Calculated properties

Within r²SCAN+rVV10, a substrate-free ZrO₂ film 6 cation layers thick, cut parallel to the (101) plane of the tetragonal P42/nmc crystal (indexed on a 3.6 × 3.6 × 5.2 Å cell, with 2 H2O taken up on each face, doped with 2 N for O and 1 O vacancy per 45 Å² cell, dopants in the outermost cation layer) (remark: not checked against measurements) is found to have a solution energy (taking up NH3 and giving off H2O) of 1.289 eV per N.
Within r2SCAN meta-GGA, a Ga atom (with a share of the trapped electrons; neighbours O at 1.87, 1.90 and 1.93 Å; nearest metal In at 2.72 Å; 1.76 Å from the defect) at an O vacancy (charge 0; the missing O was bonded to 2 In and 2 Ga; nearest metals Ga at 1.8 Å, In at 1.9 Å, Ga at 2.4 Å, In at 2.6 Å and Ga at 3.4 Å) in amorphous InGaZnO4 of low density (5.53 g/cm³) (remark: not checked against measurements; a learned potential made the glass; with the core hole its sign may differ) is found to have an initial-state Ga 1s binding-energy shift (relative to its element's mean in the defect-free film) of -0.27 eV and an initial-state Ga 1s binding-energy shift (relative to the same atom without the defect) of -0.22 eV.
Within DFT (PBEsol), ZnO (P63mc) (wurtzite structure, in biaxial tension in (0001), equal strains in the plane, free along its normal) is found to have a mean in-plane true stress (at 6.8% biaxial strain) of 10.2 GPa, a mean in-plane true stress (at 7% biaxial strain) of 9.76 GPa and a mean in-plane true stress (at 8% biaxial strain) of 4.35 GPa.
Within ωB97M-V/C-PCM//B3LYP-D4, the acid-hydrolytic rupture of the Si–N linkage of Si(NH₂)₂(OH)-NHSiH₃ (a molecular model of silicon nitride) by H₃O⁺ in aqueous media (1 M etchant, 6 more waters treated explicitly, associative channel) (remark: this method missed its lab check; the change with temperature is unreliable; probably overstates the barrier, as another protonated group would leave first; ωB97M-V's Si-N barriers are far below those from measured etch rates) is found to have a log10 of the Eyring rate per bond in s⁻¹ (80 °C, 1 mol/L of etchant) of 1.5 and a log10 of the Eyring rate per bond in s⁻¹ (160 °C, 1 mol/L of etchant) of 3.5.
Within rev-vdW-DF2, SiH2I2 adsorbed on Si-terminated C54-TiSi2(111) precovered with 4.4 CH3CH(CH3)O per nm² (1.36 nm² cell) (remark: the surface itself rearranges; the layer rearranges into a lower form than its reference; an adsorbed state may be short-lived; the search may have missed a lower arrangement of the layer) is found to have a I-Si bond length within the adsorbate of 2.45 Å and a Si-H bond length within the adsorbate of 1.49 Å.
Within r²SCAN+rVV10, the reaction Al-O + H2O → Al-OH + H-O of one molecule with one Al-O bond in amorphous LaAlO₃ network (attack at Al with 4 O nearest neighbors, breaking a typical 1.78 Å bond to O, which has 2 Al and 1 La neighbors and bond angles of 114° and 122° with that bond) (remark: barely checked against measurements; a learned potential made the glass; probably about 0.2 eV too low, to judge by coupled cluster on molecules; the search is unsure in glasses with a metal) is found to have a transition-state energy (relative to the free gas and the empty glass) of 1.09 eV.
a shorted FeCAP made of (001)-oriented Pca21 ZrO₂ and (111)-oriented, titanium-terminated TiN electrodes (8 cation planes thick, rock-salt TiN strained to fit the film, abrupt single-domain model, polarization counted from cubic fluorite, with 1/2 N added for each outermost cation at its top interface, polarized toward the top interface) was studied in PBEsol on r²SCAN+rVV10 geometries (remark: the same calculation in HSE06 missed its lab check), where its electron barrier (interface that the polarization points away from) equals 0.79 eV, its electron barrier (interface that the polarization points toward) equals 0.42 eV, its hole barrier (interface that the polarization points away from) equals 3.07 eV and its hole barrier (interface that the polarization points toward) equals 3.43 eV.
Within rev-vdW-DF2, bond scission in SiIN(C(CH₃)(NCH(CH₃)₂))(CH(CH₃)₂)* giving iPr-amd* + SiI* on CoSi₂(110) with mixed Co/Si termination (iPr-amd: N,N'-diisopropylacetamidinate) (remark: not checked against measurements) is found to have a reaction energy (each species adsorbed separately) of -0.71 eV.
Within RPBE//rev-vdW-DF2, the reaction Ru(CH2CHCH2)2(cod)* → Ru(CH2CHCH2)2* + cod* on Ru(0001) precovered with 7.5 NH per nm² (1.59 nm² cell, cod: 1,5-cyclooctadiene) (remark: the layer has a lower arrangement that the search missed; it binds differently on the clean surface; the clean surface's value is doubtful) is found to have an energy of the transition state less that on the clean surface, both relative to the gas of 0.21 eV.
An O atom (bonded to 2 Ga and 1 Zn; 3.19 Å from the defect) at interstitial H (charge -1; as H on metal; nearest metals Zn at 1.6 Å, Ga at 1.9 Å, Ga at 2.9 Å, Ga at 2.9 Å and Ga at 3.0 Å) in amorphous Ga-Zn-O with Ga:Zn = 2:1 was studied in HSE06 on r²SCAN geometries (remark: such values missed their lab check; a learned potential made the glass; usually not the lowest form at this charge), where its quadrupole coupling C_Q of ¹⁷O equals 5.72 MHz.
Within HSE06-D3(BJ)//r²SCAN+rVV10, the etch step SOCl2(g) → Cl (on 2 La) + SOCl (on 1 La and 1 O), with the surface's La-O formed (SOCl2 breaking its S-Cl bond) on bare (0001) surface of hexagonal La₂O₃ (cell area 1.20 nm²) (remark: the saddle covers only a later part of the step) is found to have a calculated gap of the thin slab with its surface states (at the transition state) of 2.35 eV.
Within ωB97M-V//ωB97X-D3(BJ), the vapor-phase ligand metathesis of Si(CH₂CH₃)₃(CH₃) with Zn(C₂H₅)₂ giving Si(CH₂CH₃)₄ and Zn(C₂H₅)(CH₃) is found to have a Eckart tunneling factor at the highest transition state (100 °C) of 1, a Eckart tunneling factor at the highest transition state (200 °C) of 1, a Eckart tunneling factor at the highest transition state (300 °C) of 1 and a Eckart tunneling factor at the highest transition state (400 °C) of 1.
An N atom (in C4H12N2Ti; bonded to 2 C and Ti, and to Ir of the surface) of the adsorbed product of the step Ti(NMe2)3* → Ti(NMe2)2* + NMe2* (earlier: Ti(NMe2)4 dissociates at its bond to NMe2) on bare (111)-oriented iridium surface (areal coverage of 0.98 per square nanometer) was studied in r²SCAN ΔSCF on r²SCAN+rVV10 geometries (remark: not checked against measurements; the product may have lower forms), where its core-level N 1s binding-energy shift (relative to N bonded to 2 C and Ti in gaseous Ti(NMe2)4, after adding the adsorbate-free surface's work function) equals 1.21 eV, its initial-state part of the N 1s shift (relative to N bonded to 2 C and Ti in gaseous Ti(NMe2)4, after adding the adsorbate-free surface's work function) equals 3.46 eV and its final-state (screening) part of the N 1s shift (relative to N bonded to 2 C and Ti in gaseous Ti(NMe2)4, after adding the adsorbate-free surface's work function) equals -2.25 eV.
Within a mean-field microkinetic model on rev-vdW-DF2 (worse than guessing on published processes), thermal ALD of NiSi on Ni/Si-terminated NiSi(111) from Ni(dmap)2, then Si2Cl6, then H2 (doses: 10 Pa for 2 s then 100 Pa for 10 s then 100 Pa for 10 s, with 5 s purges, dmap: 1-dimethylamino-2-propoxide) (remark: this model missed its lab check; the precursor already loosens a ligand as it lands; the model has no sink for the precursor's carbon, so any that stays limits growth; saturation is unsure, as dense layers rebuild the surface; self-limited growth, off the film's composition) is found to have a net Ni growth per cycle (300 °C) of 1.9 atoms/nm² and a net Ni growth per cycle (400 °C) of 5.9 atoms/nm².
the elementary step CH₃CH₂OH* → CH₃CH₂O* + H* on Cl-covered Mo(110) with 8.9 preadsorbed Cl atoms per nm² (supercell area of 1.12 nm²) was studied in harmonic transition-state theory on optB88-vdW//rev-vdW-DF2 (remark: the same calculation in rev-vdW-DF2 missed its lab check on clean surfaces' barriers), where its log10 of the forward rate constant in s⁻¹ (200 °C) equals 3.4, its log10 of the forward rate constant in s⁻¹ (300 °C) equals 4.6, its log10 of the forward rate constant in s⁻¹ (400 °C) equals 5.5 and its log10 of the reaction probability per collision from the gas (300 °C, if the layer doesn't block it) equals -8.1.
Cd at the C position in zinc-blende SiC (charge state +1, 3 unpaired electrons) was studied in HSE06 (partly with r²SCAN force constants) + T-matrix (remark: not checked against measurements; the defect's scattering is probably a little low; a charged defect's resonance can depend on the cell's size; leaves out scattering by the defect's spin or reorientation; from a small supercell, whose images affect the defect strongly), where its lowest resonant phonon-scattering frequency (sharp or broad, from the scattering phase shifts) equals 2.6 THz.
gaseous SnHI (name: hydridoiodotin) was studied in binary-encounter-Bethe (BEB) theory on G0W0 levels//ωB97X-D3(BJ) (remark: not checked against measurements), where its electron energy at the peak of the ionization cross section equals 48 eV.
Within DD-r²SCAN, Ge on Ga's site next to Zn on Ga's site in beta-Ga2O3 (C2/m) (in its lowest form at each charge) (remark: the pair may not be bound; not checked against measurements) is found to have a relaxation volume (charge +2, Fermi level at the valence band top) of 4.6 Å³ and a relaxation volume (charge +2, Fermi level at the conduction band bottom) of 19.0 Å³.
An O atom (neighbours Ga at 1.98 Å (which has 4 O), Zn at 2.11 Å (4 O), In at 2.12 Å (5 O), Ga at 2.22 Å (5 O); 2.39 Å from the defect) at an O vacancy (charge 0; the missing O was bonded to 3 In and 1 Ga; nearest metals In at 1.5 Å, Ga at 1.8 Å, In at 2.3 Å, In at 2.4 Å and Zn at 3.0 Å) in amorphous 3:1:2 indium-gallium-zinc oxide was studied in LAK on r²SCAN geometries (remark: such values missed their lab check; a learned potential made the glass; it may ionize in a larger cell), where its quadrupole coupling C_Q of ¹⁷O equals 3.28 MHz and its field-gradient asymmetry η equals 0.49.
the reaction SiHCl3* → SiHCl2* + Cl* on Si-terminated NbSi2(10-12) precovered with 6.5 Br per nm² (1.53 nm² cell) was studied in rev-vdW-DF2 (remark: the surface itself rearranges; the layer rearranges into a higher form than its reference, and a lower one may exist), where its Si-Cl distance in the transition state (breaking bond) equals 2.38 Å, its magnitude of the transition state's imaginary frequency (rigid slab) equals 168 cm-1, its net Bader charge on the adsorbate in the transition state equals -0.28 e and its zero-point correction to the forward barrier equals -0.04 eV.
CuBe (Pm-3m) (in shear on (110) along [1-11], other stresses relaxed) was studied in r2SCAN meta-GGA, where its strain normal to the plane (at 1.4% shear strain) equals 0.0 %, its strain normal to the plane (at 3.5% shear strain) equals 0.2 %, its strain normal to the plane (at 7% shear strain) equals 0.5 %, its strain normal to the plane (at 10.5% shear strain) equals 1.0 %, its strain normal to the plane (at 12.2% shear strain) equals 1.4 % and its strain normal to the plane (at 14% shear strain) equals 1.8 %.
Within r²SCAN on r²SCAN+rVV10 geometries, a Cl atom (bonded to 3 W of the surface; one of 2 alike) of the adsorbed product of the step WCl4* → WCl3* + Cl* (earlier: WCl5 dissociates at its bond to Cl) on bare (110)-oriented tungsten surface (areal coverage of 0.88 per square nanometer) (remark: the product may have lower forms) is found to have a Bader charge of Cl (ground state) of -0.62 e, a Bader charge of Cl (with the core hole, counting its charge) of -0.11 e and an adsorbate's gain of Bader electrons with the core hole (which overstates the charge transfer) of 0.57.
N on O's site next to Ta on Hf's site in HfO2 (Pca21) (charge +1, spin 1/2, on the O site with 3 Hf at a mean 2.10 Å, about C1 symmetry, nucleus: Ta with 1 N at 2.00 Å and 6 O at 2.02 to 2.15 Å, part of the defect, 2.0 Å from the atom with the most spin) was studied in r²SCAN on HSE06 geometries (remark: the electron may be partly the host's own), where its net spin on the atom (in its Voronoi cell) equals -0.013 electrons.
an SnS-type monolayer of Sn2STe (Sn and S above, Sn and Te below) (uniform polarization reversal at fixed lattice) was studied in r²SCAN+rVV10 (remark: not checked against measurements; the gap closes away from the polar form, so it's sensitive to the k-mesh), where its switching barrier equals 183.79 meV per 4-atom cell.